When the gas-phase reaction As(iPr)Cl2 → AsCl2 + iPr is calculated with ωB97M-V//PBE0-D3(BJ), the bond dissociation enthalpy at 298 K is 244.6 kJ/mol, the Gibbs energy of reaction at 298 K and 1 bar is 188 kJ/mol, the Gibbs energy of reaction at 500 K and 1 bar is 149 kJ/mol and the Gibbs energy of reaction at 700 K and 1 bar is 110 kJ/mol.

When the gas-phase reaction AlCl3(NH3) → AlCl3 + NH3 is calculated with ωB97M-V//PBE0-D3(BJ) (remark: this method missed its lab check), the bond dissociation enthalpy at 298 K is 154.6 kJ/mol, the Gibbs energy of reaction at 298 K and 1 bar is 114 kJ/mol, the Gibbs energy of reaction at 500 K and 1 bar is 85 kJ/mol and the Gibbs energy of reaction at 700 K and 1 bar is 57 kJ/mol.

We ran r2SCAN-D4//PBE0-D3(BJ) on the gas-phase reaction ZnCp2 → ZnCp + Cp (remark: not checked against measurements) and found that its bond dissociation enthalpy at 298 K is 234.9 kJ/mol.

We ran PBE0-D3(BJ) on the gas-phase reaction La(tBu)3 → La(tBu)2 + tBu (remark: not checked against measurements) and found that its bond dissociation enthalpy at 298 K is 220.1 kJ/mol and its reaction entropy at 298 K and 1 bar is 192 J/(mol K).

When the gas-phase reaction Sr(mmp)2 → Sr(mmp) + mmp (mmp: 1-methoxy-2-methyl-2-propoxo) is calculated with ωB97M-V//PBE0-D3(BJ) (remark: not checked against measurements), the bond dissociation enthalpy at 298 K is 443.0 kJ/mol, the Gibbs energy of reaction at 298 K and 1 bar is 382 kJ/mol, the Gibbs energy of reaction at 500 K and 1 bar is 338 kJ/mol and the Gibbs energy of reaction at 700 K and 1 bar is 294 kJ/mol.

We ran CCSD(T)//PBE0-D3(BJ) on the gas-phase reaction As(nPr)Cl2 → AsCl2 + nPr and found that its bond dissociation enthalpy at 298 K is 259.9 kJ/mol.

We ran CCSD(T)//PBE0-D3(BJ) on the gas-phase reaction Ti(NH2)(OMe)3 → Ti(NH2)(OMe)2 + OMe (remark: not checked against measurements) and found that its bond dissociation enthalpy at 298 K is 401.8 kJ/mol.

We ran r2SCAN-D4//PBE0-D3(BJ) on the gas-phase reaction CoI2 → CoI + I (remark: spin-orbit coupling is treated only roughly) and found that its bond dissociation enthalpy at 298 K is 294.9 kJ/mol.

When the gas-phase reaction Si(OH)3 → Si(OH)2 + OH is calculated with ωB97M-V//PBE0-D3(BJ) (remark: not checked against measurements), the bond dissociation enthalpy at 298 K is 314.1 kJ/mol, the Gibbs energy of reaction at 298 K and 1 bar is 274 kJ/mol, the Gibbs energy of reaction at 500 K and 1 bar is 246 kJ/mol and the Gibbs energy of reaction at 700 K and 1 bar is 219 kJ/mol.

When the gas-phase reaction RuCpH(CO)2 → RuH(CO)2 + Cp is calculated with ωB97M(2)//PBE0-D3(BJ) (remark: not checked against measurements; far from the other functionals), the bond dissociation enthalpy at 298 K is 500.8 kJ/mol.

We ran ωB97M-V//PBE0-D3(BJ) on the gas-phase reaction MnF → Mn + F and found that its bond dissociation enthalpy at 298 K is 429.9 kJ/mol, its Gibbs energy of reaction at 298 K and 1 bar is 403 kJ/mol, its Gibbs energy of reaction at 500 K and 1 bar is 384 kJ/mol and its Gibbs energy of reaction at 700 K and 1 bar is 365 kJ/mol.

We ran ωB97M(2)//PBE0-D3(BJ) on the gas-phase reaction GeH3(NMe2) → GeH2(NMe2) + H and found that its bond dissociation enthalpy at 298 K is 335.3 kJ/mol.

When the gas-phase reaction SbPhCl2 → SbCl2 + Ph is calculated with PBE0-D3(BJ) (remark: not checked against measurements), the bond dissociation enthalpy at 298 K is 277.2 kJ/mol and the reaction entropy at 298 K and 1 bar is 178 J/(mol K).

We ran r2SCAN-D4//PBE0-D3(BJ) on the gas-phase reaction Rh(iPr-amd)(C2H4)2 → Rh(C2H4)2 + iPr-amd (iPr-amd: N,N'-diisopropylacetamidinato) (remark: not checked against measurements) and found that its bond dissociation enthalpy at 298 K is 309.5 kJ/mol.

We ran ωB97M-V//PBE0-D3(BJ) on the gas-phase reaction Si(OMe)3(dmp) → Si(OMe)3 + dmp (dmp: 3-dimethylaminopropyl) (remark: not checked against measurements) and found that its bond dissociation enthalpy at 298 K is 405.8 kJ/mol, its Gibbs energy of reaction at 298 K and 1 bar is 339 kJ/mol, its Gibbs energy of reaction at 500 K and 1 bar is 293 kJ/mol and its Gibbs energy of reaction at 700 K and 1 bar is 247 kJ/mol.

We ran CCSD(T)//PBE0-D3(BJ) on the gas-phase reaction PH2(OMe) → PH2 + OMe (remark: not checked against measurements) and found that its bond dissociation enthalpy at 298 K is 331.5 kJ/mol.

When the gas-phase reaction SnCpMe3 → SnCpMe2 + Me is calculated with PBE0-D3(BJ), the bond dissociation enthalpy at 298 K is 275.6 kJ/mol and the reaction entropy at 298 K and 1 bar is 155 J/(mol K).

We ran r2SCAN-D4//PBE0-D3(BJ) on the gas-phase reaction W(NtBu)2Me2 → W(NtBu)2Me + Me and found that its bond dissociation enthalpy at 298 K is 314.3 kJ/mol.

We ran PBE0-D3(BJ) on the gas-phase reaction GeMe3(vinyl) → GeMe3 + vinyl (remark: not checked against measurements) and found that its bond dissociation enthalpy at 298 K is 358.1 kJ/mol and its reaction entropy at 298 K and 1 bar is 176 J/(mol K).

When the gas-phase reaction GaBr3(SMe2) → GaBr3 + Me2S is calculated with r2SCAN-D4//PBE0-D3(BJ) (remark: this method missed its lab check), the bond dissociation enthalpy at 298 K is 108.5 kJ/mol.

We ran CCSD(T)//PBE0-D3(BJ) on the gas-phase reaction ZnH(NEt2) → ZnH + NEt2 (remark: not checked against measurements) and found that its bond dissociation enthalpy at 298 K is 325.9 kJ/mol.

We ran PBE0-D3(BJ) on the gas-phase reaction ZnEt2(CO) → ZnEt2 + CO (remark: not checked against measurements; a ligand is only loosely held) and found that its bond dissociation enthalpy at 298 K is 7.0 kJ/mol and its reaction entropy at 298 K and 1 bar is 105 J/(mol K).

When the gas-phase reaction ReCp(CO)2(PMe3) → ReCp(CO)2 + PMe3 is calculated with PBE0-D3(BJ) (remark: not checked against measurements), the bond dissociation enthalpy at 298 K is 302.4 kJ/mol and the reaction entropy at 298 K and 1 bar is 180 J/(mol K).

We ran CCSD(T)//PBE0-D3(BJ) on the gas-phase reaction LaCl2(OiPr) → LaCl2 + OiPr (remark: not checked against measurements) and found that its bond dissociation enthalpy at 298 K is 498.1 kJ/mol.